Computed values

According to HSE06, VRh3 in Pm-3m (remark: without LO-TO splitting) has a top zone-centre optical mode of 247 cm⁻¹.
According to r²SCAN, tetragonal HfTiNbSn in P4mm, No. 99 has a unit-cell parameter a of 3.515 Å, a unit cell dimension c of 6.317 Å, a density of 9.320 g/cc and a mean nearest-neighbour distance of 2.904 Å.
At the PBEsol level, tetragonal PtPdSn4 in P4/mmm, No. 123 shows a bulk modulus B_0 of 98 GPa.
According to r²SCAN, orthorhombic PdNi5 in Cmmm, No. 65 has an electronic density of states near the Fermi level (within about 0.2 eV) of 1.263 states/eV per atom, a spin polarization around the Fermi energy of -76.56 % and a maximum local spin moment of 0.835 μB.
According to r²SCAN, monoclinic Zr2ZnN in C2/m, No. 12 has an electronic density of states near the Fermi level (within about 0.4 eV) of 0.439 states/eV per atom and a maximum zone-centre vibrational frequency of the computational cell of 502.7 cm⁻¹.
According to DD-RSH-CAM, monoclinic Sr2ThLi2Se5 in C2/m, No. 12 (in the Sr2ThLi2S5 lattice) has a theoretical direct band gap of 2.356 eV.
According to PET-OMat-S+D3(BJ) (machine-learned potential), trigonal Ac2O3 in P-3m1, No. 164 (under an applied pressure of 16 GPa) (remark: without LO-TO splitting) has a top zone-centre optical mode of 471 cm⁻¹.
At the r²SCAN level, ZrCuSiAs-type CeCuOSe in P4/nmm (on the lattice of CeCuOTe) shows a net spin moment of 0.2 Bohr magnetons per atom.
According to EAM (force field), rhombohedral CoNi3 in R-3m, No. 166 has a volume per atom of 11 A^3/atom.
At the r²SCAN+D3(BJ) level, trigonal ZnAt2 in P-3m1, No. 164 shows a maximum zone-centre vibrational frequency of the computational cell of 147.4 cm⁻¹.
According to HSEsol, tetragonal MgHfPd2 in P4/mmm, No. 123 has a theoretical band gap of 0.0 eV.
At the LDA level, tetragonal CsLi2TeCl in I4mm, No. 107 shows a theoretical direct band gap of 2.615 eV.
According to MACE-MPA-0 (machine-learned potential), monoclinic Na2TiCrSe4 in P2/m, No. 10 has a lowest zone-center optical phonon frequency (negative if imaginary) of 46.06 cm⁻¹.
According to r²SCAN, tetragonal Hg5SSe4 in I-4m2, No. 119 has a density of 7.779 g/cc, a mean nearest-neighbour distance of 2.647 Å, a unit-cell parameter a of 4.349 Å and an average distance from the Hg site to its 4 nearest neighbors of 2.656 Å.
According to PBEsol, cubic Ni4In5Sn3 in P-43m, No. 215 has a heat of formation of -0.2 eV per atom.
According to PBEsol, BaSrZn2SiGa in P3m1 has a polycrystalline shear modulus in the Voigt-Reuss-Hill approximation of 24.45 GPa, a Young's modulus (Voigt–Reuss–Hill average) of 62.20 GPa, an elastic stiffness constant C11 of 86.26 GPa, an elastic stiffness constant C12 of 39.34 GPa, an elastic stiffness constant C13 of 26.80 GPa and an elastic stiffness constant C33 of 61.08 GPa.
At the LDA level, cubic MoMn2Si in Fm-3m, No. 225 shows a heat of formation of -0.4 eV per atom.
According to LDA+U, orthorhombic CuSiO3 in Pmma, No. 51 (under uniaxial strain of +3% in the [010] direction, other dimensions fixed) (remark: not the ground state) has a net spin moment of 0.2 Bohr magnetons per atom.
At the PBEsol level, monoclinic Pb4As2ClBr in P2/m, No. 10 shows a volume per atom of 29 A^3/atom.
According to LDA (VWN), hexagonal Sc2GeN in P63/mmc, No. 194 has an electronic density of states near the Fermi level (within about 0.2 eV) of 0.299 states/eV per atom.
At the r²SCAN level, orthorhombic NbWMo3 in Cmcm, No. 63 shows a density of 11.65 g/cc, a mean nearest-neighbour distance of 2.739 Å, a unit-cell parameter a of 4.500 Å, a b of 15.91 Å, a unit cell dimension c of 4.497 Å and an average distance between W and its 8 nearest neighbours of 2.763 Å.
According to HSE06+D3, monoclinic ZnPSeS2 in C2/m, No. 12 has a theoretical band gap of 2.9 eV.
At the optB88-vdW level, orthorhombic CsCN in Pmmn, No. 59 shows a theoretical direct band gap of 5.178 eV.
At the PBEsol level, rhombohedral HgMg3S4 in R3m, No. 160 shows a heat of formation of -1.1 eV per atom.
At the rMS-RPBEl level, triclinic NS2O in P-1, No. 2 (under an applied pressure of 6 GPa) shows a theoretical direct band gap of 2.171 eV.
According to HSE06, MnTeF in P3m1 (remark: not the ground state) has an electronic density of states near the Fermi level (within about 0.2 eV) of 0.176 states/eV per atom, a spin polarization around the Fermi energy of 4.89 % and a maximum local spin moment of 4.336 μB.
According to HSE06, monoclinic In2AlGaSe4 in Cm, No. 8 has a volume per atom of 28 A^3/atom.
At the HSE06 level, cubic V7Pt in Im-3m, No. 229 (remark: doubtful: it includes the strain energy of another functional's geometry) shows a heat of formation of -0.3 eV per atom.
At the r²SCAN level, orthorhombic Mg4HgSe2Te3 in Imm2, No. 44 shows a directionally averaged hole effective mass (harmonic mean) of 0.482 m_0.
At the r²SCAN level, monoclinic Sc2InAlN4 in P2/m, No. 10 (ε_[100] = +1.2%, uniaxial) shows a volume per atom of 11 A^3/atom.
According to LDA, tetragonal TiSiC2 in P-4m2, No. 115 has a heat of formation of 0.0 eV per atom.
According to r²SCAN+D3(BJ), hexagonal PdO2 in P63mc, No. 186 ((0001) in-plane biaxial strain of +0.5%) has a theoretical band gap of 1.2 eV.